First-principles data

formula & case & method & force pulling the Br back (at 22.33 fs) [eV/Å] & force pulling the Br back (at 42.46 fs) [eV/Å] & force pulling the Br back (at 71.3 fs) [eV/Å] & force pulling the Br back (at 106.13 fs) [eV/Å] & force pulling the Br back (at 147.98 fs) [eV/Å] \\
\hline
Br-modified Cu(111) (9.1 Br nm⁻² added to the bare surface) & recoil ejection of Br from the surface, one trajectory with 2.922 eV imparted along the outward normal to the topmost atom, Br, held to the surface by 1 Br-Cu bond, 0.66 nm² surface cell at 0 K & r2SCAN molecular dynamics & 1.48 & 1.31 & 1.00 & 0.64 & 0.35 \\